Computed values

amorphous ternary oxide containing indium and zinc in a mole ratio of 1 to 1, In atom (neighbours O at 2.06, 2.09, 2.09, 2.15 and 2.20 Å; nearest metal Zn at 3.01 Å; 4.21 Å from the defect) at interstitial H (charge 0; as H on metal; nearest metals Zn at 1.7 Å, In at 2.2 Å, Zn at 2.3 Å, In at 2.6 Å and Zn at 2.9 Å) | LAK on r2SCAN geometries (remark: a learned potential made the glass; the structure isn't a minimum in HSE06; this form is never the stable one in HSE06) | atomic s spin population ρs in the PAW sphere -0.002 electrons | l = 1 projected spin population in the atom's PAW augmentation sphere 0.000 electrons | d-orbital spin population in the atom's PAW sphere 0.002 electrons
amorphous ternary oxide containing indium and gallium in a mole ratio of 3 to 1, In atom (bonded to 5 O; 3.87 Å from the defect) at interstitial H (charge -1; as a hydroxyl; nearest metals In at 2.7 Å, In at 2.7 Å, In at 2.7 Å, In at 2.8 Å and In at 2.9 Å) | r2SCAN meta-GGA (remark: such values missed their lab check, which had only other elements; a learned potential made the glass; it may ionize in a larger cell; metals trap two of the electrons, and in HSE06 such forms are almost never as stable as charge +1) | ¹¹⁵In nuclear quadrupole coupling constant (C_Q) -141 MHz | EFG asymmetry parameter η 0.55
amorphous hydrogenated silicon with 10 at.% hydrogen content (simulated as H₁₂Si₁₀₈), one H2O molecule, one simulation cell's bottleneck, ring of 16 Si atoms, centered 1.42 Å from the closest atom of the pristine glass, closest contact H···H = 1.39 Å | r2SCAN+rVV10 (remark: not checked against measurements; a learned potential made the glass; for the intact gas, which may also react with the glass; one of the path's saddles is unconfirmed, so the barrier may be too low) | ETS − E_gas for permeation (TS: highest point of the easiest path through the glass, gas: free-gas reference state) 1.00 eV | migration barrier from the lowest-energy site to the highest saddle point on the most favorable path through the glass 1.32 eV | ZPE correction to the permeation barrier 0.06 eV
additional B atom in a-Ta₂N, in one cell, at the most stable site, with nearby atoms Ta 2.18, Ta 2.21, Ta 2.29, Ta 2.33, Ta 2.40, Ta 2.62 Å away, without zero-point energy | r2SCAN meta-GGA (remark: not checked against measurements; a learned potential made the glass) | solution energy at the most stable site (per atom, from α-rhombohedral B) -1.11 eV
interstitial hydrogen in amorphous InGaZnO₄, 168-atom cell, configuration 3 | HSE06 (relaxed in HSE06) (remark: a learned potential made the glass; the activation energy is too high, to judge by measurements) | long-range Em from the lowest-energy site in the +1 charge state 1.67 eV
H out-diffusion at the Si-terminated C54-TiSi₂(111) surface, axes a < b < c, 1.5 H atoms/nm², from its most stable site up to 2.15 Å deep to that on the surface, no tunneling | rev-vdW-DF2 + harmonic transition-state theory (remark: not checked against measurements; the clean surface is partly reconstructed; almost no barrier, so only a formal rate) | log10 k (k in s⁻¹) at 200 °C 13.0 | log10 k (k in s⁻¹) at 300 °C 13.0 | log10 k (k in s⁻¹) at 400 °C 13.1
amorphous ternary oxide containing indium and zinc in a mole ratio of 2 to 1, O atom (neighbours In at 2.11 Å (which has 4 O), In at 2.16 Å (6 O), In at 2.17 Å (5 O), In at 2.33 Å (6 O); 2.71 Å from the defect) at interstitial H (charge -1; as H on metal; nearest metals In at 1.8 Å, In at 2.1 Å, In at 2.7 Å, Zn at 3.1 Å and Zn at 3.4 Å) | LAK on r2SCAN geometries (remark: such values missed their lab check; a learned potential made the glass; usually not the lowest form at this charge) | NQCC C_Q for ¹⁷O 2.01 MHz | EFG asymmetry parameter η 0.43
TiOsP (P6̄2m), crystal structure from r2SCAN | r2SCAN + spin-orbit coupling + Boltzmann transport with a constant mean free path (remark: not checked against measurements) | transverse ordinary magnetoresistance Δρ/ρ0 (three-axis mean, B × mean free path = 100 T·nm) 2.0 % | transverse ordinary magnetoresistance Δρ/ρ0 (three-axis mean, B × mean free path = 1000 T·nm) 49 % | orbital Δρ/ρ (B ∥ I, three-axis average, Bℓ = 100 T nm) 0.96 % | orbital Δρ/ρ (B ∥ I, three-axis average, Bℓ = 1000 T nm) 21 %
gaseous SnH2I2, name: dihydridodiiodotin | binary-encounter-Bethe (BEB) theory on Hartree-Fock orbitals with an ωB97M-V threshold (remark: not checked against measurements) | total electron ionization cross section at 70 eV 14.7 Å² | total electron ionization cross section at 100 eV 13.3 Å² | total electron ionization cross section at 200 eV 9.55 Å² | total electron ionization cross section at 500 eV 5.18 Å² | total electron ionization cross section at 1000 eV 3.04 Å²
the gas-phase reaction Bi(OiPr)3 → Bi(OiPr)2 + OiPr | a collision-limit estimate on r2SCAN-D4//PBE0-D3(BJ) (remark: not checked against measurements) | log10 of an upper bound on the high-pressure rate constant in s⁻¹ at 200 °C -8.5 | log10 of an upper bound on the high-pressure rate constant in s⁻¹ at 300 °C -3.4 | log10 of an upper bound on the high-pressure rate constant in s⁻¹ at 400 °C 0.2
the reaction cyclo[C(CH)CCHCHCH]* → CHCCHCHCHC* on Si-terminated IrSi(011) (axes b < a < c) | rev-vdW-DF2 (remark: a much lower path may exist) | carbon–carbon distance in the transition structure (bond being broken) 1.97 Å | ν‡ (magnitude of the imaginary frequency, fixed slab) 292 1/cm | total net Bader charge of the adsorbed species in the TS geometry -2.15 e | ZPE correction to Ea,fwd -0.10 eV
cubic In₂O₃, diffusion of the Fe_In-V_In complex, path: the lowest for long-range travel, charge -3 | HSE06 hybrid DFT (remark: a rival form or path lies close; not checked against measurements) | pressure derivative of the migration barrier, dE_m/dP 0.0 Å3
decomposition of surface-bound MoO₂Br to surface-bound MoOBr and oxygen adatom on Mo(110) | rev-vdW-DF2 (remark: this method missed its lab check; the saddle has no imaginary mode on a rigid slab; the saddle is mainly another motion than the bond's breaking) | ETS − EIS, with the adsorbed reactant as initial state 0.34 eV
La2CCl (R-3m) | RPBE + Boltzmann transport with electron-phonon scattering (remark: the same calculation in r2SCAN missed its lab check) | ρph along the a axis at 295 K 38.2 μΩ·cm | c-axis phonon-limited resistivity at 295 K 322 μΩ·cm | electron-phonon resistivity ρe-ph at 295 K (inverse of the orientationally averaged conductivity) 54.0 μΩ·cm | λ_mfp at 295 K, from ρλ/ρe-ph 4.11 nm
[MoO₂F₄]²⁻(aq) + HF(aq) ⇌ [MoOF₅(OH)]²⁻(aq) | ωB97M-V/C-PCM//B3LYP-D4 with no outer waters (remark: not checked against measurements, and ωB97M-V/SMD's mean absolute error on binding constants is 8.1 log units) | log_10 K (25 °C) -12.2
hydrogen-containing amorphous carbon (36 at.% H, cell formula C₉₆H₅₄), one N2 molecule | transition-state theory on PBE0-D3(BJ) on r2SCAN+rVV10 geometries (remark: not checked against measurements; the glass is a bond-switching model; for the intact gas, which may also react with the glass; uncertain by an order of magnitude or more; a real film may be far more permeable) | 5-cell median of log₁₀ permeability at 25 °C in the dilute limit, with permeability in mol·m/(m²·s·Pa) -47.3 | 5-cell median of log₁₀ permeability at 200 °C in the dilute limit, with permeability in mol·m/(m²·s·Pa) -35.4 | 5-cell median of log₁₀ permeability at 400 °C in the dilute limit, with permeability in mol·m/(m²·s·Pa) -29.3
ZnO, Nᵢ defect, charge 0, Cs symmetry, local vibrational mode: the highest of 3, mainly a stretch of O-N | r2SCAN meta-GGA | fraction of the mode's kinetic energy localized on the defect's N atom 0.55 | fraction of the mode's kinetic energy on one O atom 1.37 Å from the defect N atom 0.45 | angle of the mode eigenvector to the crystallographic c axis at the defect's nitrogen atom 48 degrees
Ba₅Ga₅Pb (P6̄m2), crystal structure from r2SCAN | LAK | areal ballistic conductance for transport normal to the (0001) plane 0.157 ×10¹⁵ S/m² | areal ballistic conductance for transport normal to the (101̄0) plane 0.194 ×10¹⁵ S/m² | areal ballistic conductance for transport normal to the (112̄0) plane 0.206 ×10¹⁵ S/m² | areal ballistic conductance for transport normal to the (101̄1) plane 0.204 ×10¹⁵ S/m²
SiBr₄ adsorbed on Si-terminated t-MoSi₂(112) | optB88-vdW//rev-vdW-DF2 (remark: the same calculation in rev-vdW-DF2 missed its lab check on binding energies) | free energy of adsorption with harmonic vibrational contributions at 200 °C and 10 Pa 0.63 eV | free energy of adsorption with harmonic vibrational contributions at 300 °C and 10 Pa 0.88 eV | free energy of adsorption with harmonic vibrational contributions at 400 °C and 10 Pa 1.12 eV
free-standing ZrO₂ slab (parent phase: non-polar orthorhombic Pbcn, orientation: (111), cation layers: 5), 5.0 × 5.6 × 5.2 Å cell setting, bare surfaces, lateral lattice parameters relaxed, areas from the unrelaxed slab | r2SCAN+rVV10 (remark: not checked against measurements) | E(parent bulk) − E(monoclinic P21/c bulk) 142.5 meV per cation
β-Si₃N₄, (Hᵢ + P_Si) complex, charge +1, spin 1/2, about C1 symmetry, nucleus: N with 1 P at 1.66 Å and 2 Si at 1.79 Å, 2.47 Å from the atom with the most spin | HSE06 hybrid DFT (remark: this charge is never the stable one) | ¹⁴N isotropic hyperfine coupling constant 4.05 MHz | b(¹⁴N) in A∥ = a + 2b 2.04 MHz | ¹⁴N nuclear quadrupole coupling constant -3.19 MHz | EFG asymmetry parameter η 0.63 | ∫(ρ↑ − ρ↓) dV over the atom's Voronoi cell 0.031 electrons | s contribution to the site's PAW-sphere spin magnetisation 0.002 electrons
reaction Rh(cod)(Cp)* → Rh(cyclo[CH2CH2CHCHCH2CHCHCH])(Cp)* + H* on Rh(111) precovered with 5.1 O per nm², 1.57 nm² cell, cod: 1,5-cyclooctadiene | harmonic transition-state theory on r2SCAN+rVV10//rev-vdW-DF2 (remark: the same calculation in rev-vdW-DF2 missed its lab check on clean surfaces' barriers; any barrier to entering the layer is left out; the slab's lower magnetic state isn't used; may be too fast, as any rise to the separated fragments isn't counted) | log10 of the reactive sticking coefficient at 300 °C, neglecting site blocking by the layer 0.0
polar orthorhombic (Pca21) Hf₀.₅Zr₀.₅O₂ with Gd on 6.25% of the cation sites and F on 3.12% of the anion sites, 0 GPa, Hf₁₅Zr₁₅Gd₂O₆₂F₂ quasirandom supercell, single configuration | r2SCAN+rVV10 | mean Born charge of gadolinium 4.03 e | mean Born charge of hafnium 5.22 e | mean Born charge of zirconium 5.30 e | mean Born charge of oxygen -2.62 e | mean Born charge of fluorine -1.57 e
gas-phase reaction ZnCl(OtBu) → ZnCl + OtBu | CCSD(T)//PBE0-D3(BJ) (remark: not checked against measurements) | BDE_298 379.5 kJ/mol
amorphous oxide with a metal composition of In:Ga:Zn = 4:2:3, Ga atom (neighbours O at 1.82, 1.83, 1.91 and 1.99 Å; nearest metal Zn at 2.89 Å; 2.32 Å from the defect) at an O vacancy (charge +2; the missing O was bonded to 2 In, 1 Ga and 1 Zn; nearest metals In at 2.0 Å, Zn at 2.3 Å, Ga at 2.3 Å, In at 2.7 Å and In at 3.4 Å) | LAK on r2SCAN geometries (remark: such values missed their lab check; a learned potential made the glass; the structure isn't a minimum in HSE06) | C_Q(⁷¹Ga) -26.9 MHz | EFG asymmetry parameter η 0.60
Cu2O(100) with 5.6 bridging OH per nm² (a model of copper's native oxide), reaction Ru(chd)(CO)3 → Ru(chd)(CO)2* + CO (Ru(chd)(CO)3 = tricarbonyl(1,3-cyclohexadiene)ruthenium), 1.43 nm² cell | r2SCAN+rVV10 | Bader charge of the reacting O atom at the transition state -1.18 e | Bader charge of the reacting Ru atom at the transition state 0.73 e | Bader charge of the reacting C atom at the transition state 1.02 e
beta-Ga2O3 (C2/m), C on O's site next to Ti on Ga's site, charge +1, at a 3-fold site of O and a 6-fold site of Ga, Cs symmetry | PBEsol at r2SCAN's lattice | carbon–oxygen bond distance in the defect center 1.528 Å
amorphous SiO₂ with 4.1 OH/nm², p-toluidine adsorbed, 1.45 nm² periodic slab model | HSE06-D3(BJ)//r2SCAN+rVV10 (remark: not checked against measurements; one patch of a glass that a learned potential made; the slab has a lower form) | adsorption energy for molecular (undissociated) adsorption, negative if favorable -1.28 eV
isolated neutral Ne–Cs diatomic system, classical trajectories on the repulsive branch of the lowest potential curve found, at the stated c.m. energy | scalar-relativistic ωB97M-V (remark: not checked against measurements; the basis may hold a barely bound electron too tightly) | MTCS at 3000 eV 0.497 Å²
the gas-phase ion-pair formation e⁻ + S(O)H2 → H2S⁺ + O⁻ + e⁻ | r2SCAN-D4//ωB97X-D3(BJ) (remark: not checked against measurements) | 0 K thermochemical threshold energy 11.71 eV
gaseous YCl3(NMe3) | PBE0-D3(BJ) | R(Y-Cl), central atom-ligand 2.466 Å | R(Y-N), central atom-ligand 2.402 Å | IAO partial charge of the central Y atom 1.20 e | q(Y) of the central atom from Bader analysis 2.13 e
gas-phase dissociation iPrCpH⁺ → iPrCp⁺ (rearranged) + H, parent molecule: 1-isopropylcyclopentadiene | ωB97M-V//ωB97X-D3(BJ) (remark: not checked against measurements) | D(0 K) 2.69 eV